First-principles data

Within GGA-PBEsol, Te substituting for Sb (site 3 of 4) in KAlSb4 [Pnma] (6.25% Te) is found to have a calculated gap between the highest occupied and lowest unoccupied levels of 0.000 eV. Rh on the Ru site in C54 Al2Ru (1-in-8 replacement) was studied in GGA-PBE, where its calculated gap between the highest occupied and lowest unoccupied levels equals 0.000 eV. Within rev-vdW-DF2, Cd on the Sb site (next to 6 Te) in GeSSb2Te3 [R3m] (1-in-8 replacement) is found to have a calculated gap between the highest occupied and lowest unoccupied levels of 0.000 eV. Within PBE+D3(BJ), O on the N site (next to 1 Mg and 3 Sn) in MgSnN2 (magnesium tin nitride) [P3m1] (doped with 25% oxygen) is found to have a calculated gap between the highest occupied and lowest unoccupied levels of 0.000 eV. Within GGA-PBEsol, Sb on the Si site (site 4 of 6) in SiC (carborundum) [Cm] (doped with 8.33% antimony) is found to have a calculated gap between the highest occupied and lowest unoccupied levels of 0.000 eV. Within rev-vdW-DF2, a neutral Mo vacancy defect (next to 6 Se) in MoSeTe [P-6m2] (24-atom supercell) (remark: doubtful: the moment doesn't fit the electron count, so bands are partly filled on this k-mesh) is found to have a calculated gap between the highest occupied and lowest unoccupied levels of 0.000 eV. C substituting for N in Ge3N4 [I-43d] (12.5% C) was studied in LDA, where its calculated gap between the highest occupied and lowest unoccupied levels equals 0.000 eV. Within GGA-PBE, a neutral In interstitial in zinc-blende InAs [F-43m] (32-atom cell) is found to have a calculated gap between the highest occupied and lowest unoccupied levels of 0.000 eV. A neutral H interstitial in HfZrTi2S8 [P3m1] (36-atom cell) was studied in LDA (remark: doubtful: the moment doesn't fit the electron count, so bands are partly filled on this k-mesh), where its calculated gap between the highest occupied and lowest unoccupied levels equals 0.000 eV. P substituting for S (site 1 of 3) in W2S3Se [P3m1] (16.7% P) was studied in optB88-vdW, where its calculated gap between the highest occupied and lowest unoccupied levels equals 0.000 eV. Li on the Zn site in CGeSeZn [I2_12_12_1] (doped with 25% lithium) was studied in GGA-PBEsol (remark: doubtful: the moment doesn't fit the electron count, so bands are partly filled on this k-mesh), where its calculated gap between the highest occupied and lowest unoccupied levels equals 0.000 eV. Ag on the Si site in ordered Ge0.5Si0.5O2 [C222_1] (1-in-4 replacement) was studied in HSE, where its calculated gap between the highest occupied and lowest unoccupied levels equals 0.711 eV, its net spin magnetization integrated over the cell equals 1 μB and its maximum local spin moment equals 0.314 μB. Within PW91, a neutral As-on-Sb antisite (site 1 of 3) in As3GaIn5Sb3 [Pm] (24-atom supercell) is found to have a calculated gap between the highest occupied and lowest unoccupied levels of 0.000 eV. Within LDA, ordered Ga0.75Al0.25Sb [Cm] is found to have a calculated gap between the highest occupied and lowest unoccupied levels of 0.175 eV. Within vdW-DF-cx, a neutral Se-on-S antisite in ordered HfS0.5Se1.5 [P3m1] (24-atom supercell at -2% (0001) epitaxial strain) is found to have a calculated gap between the highest occupied and lowest unoccupied levels of 0.000 eV. Within BLYP, a neutral Co-on-Ge antisite in ordered CoGe0.25Si0.75 [R3] (32-atom supercell) (remark: doubtful: the moment doesn't fit the electron count, so bands are partly filled on this k-mesh) is found to have a calculated gap between the highest occupied and lowest unoccupied levels of 0.000 eV. Fe on the Mo site in ordered W0.5Mo0.5Te2 [P-6m2] (1-in-4 replacement) was studied in LDA, where its calculated gap between the highest occupied and lowest unoccupied levels equals 0.000 eV. Within LDA, F substituting for O (next to 2 Mg) in MgSn4GeO6 [Pmm2] (1 in 12) is found to have a calculated gap between the highest occupied and lowest unoccupied levels of 0.000 eV. Cd substituting for Pb (8-fold site) in Ni3Pb2S2 [R-3m] (1 in 8) was studied in GGA-PBEsol, where its calculated gap between the highest occupied and lowest unoccupied levels equals 0.000 eV. Within GGA-PBE, Sb on the Mo site (site 2 of 4) in ordered MoSe1.25S0.75 [Cm] (1-in-8 replacement) is found to have a calculated gap between the highest occupied and lowest unoccupied levels of 0.000 eV. A neutral K vacancy defect in AsKMg [Pmmn] ((100) biaxial strain ε = -3% (indexed on the ordered crystal's axes), 24 atoms per cell) was studied in PBE0, where its calculated gap between the highest occupied and lowest unoccupied levels equals 0.000 eV. Within r²SCAN, Hg3STe2 [P3m1] is found to have a calculated gap between the highest occupied and lowest unoccupied levels of 0.000 eV. Within LDA, a neutral Bi-on-Ga antisite in ordered Ga0.5Al0.5Bi [P-4m2] (32-atom supercell) is found to have a calculated gap between the highest occupied and lowest unoccupied levels of 0.000 eV. Au substituting for Cd (site 3 of 4) in Cd4SSe3 [R3m] (6.25% Au) was studied in GGA-PBEsol (remark: doubtful: the moment doesn't fit the electron count, so bands are partly filled on this k-mesh), where its calculated gap between the highest occupied and lowest unoccupied levels equals 0.000 eV.